Si46N32C26H28 model of a-SiCN:H at 21 at% H, reaction Si-H + HCl → Si-Cl + H2 of one molecule with one Si-H bond, at one 1.5 Å bond picked as typical, with the attacked Si bonded to H at 1.50, C at 1.78, C at 1.82 and C at 1.97 Å, and the leaving H to 1 Si, with the molecule beside it, before it reacts
functional: r²SCAN+rVV10
remark: the glass is a bond-switching model
distance from the attacked Si to the leaving H: 1.49 Å
distance from the attacked Si to the molecule's Cl: 4.06 Å
distance from the molecule's Cl to the transferred H: 1.31 Å
distance from the leaving H to the transferred H: 2.64 Å